formula  space group  theory  result
Ga12Y3Zn  P4/mmm  DFT (r2SCAN)  mean Bader basin volume (Y) 15.4 Å³; mean Bader basin volume (Zn) 14.8 Å³; mean Bader basin volume (Ga) 19.8 Å³
orthorhombic bismuth titanate  Aea2  DFT (r2SCAN)  mean Bader basin volume (Bi) 18.4 Å³; mean Bader basin volume (Ti) 7.0 Å³; mean Bader basin volume (O) 12.9 Å³
BaGaF5  C2/c  DFT (r2SCAN)  mean Bader basin volume (Ba) 25.1 Å³; mean Bader basin volume (Ga) 6.7 Å³; mean Bader basin volume (F) 16.2 Å³
L12 In3Th  -  DFT (r2SCAN)  mean Bader basin volume (Th) 25.7 Å³; mean Bader basin volume (In) 26.6 Å³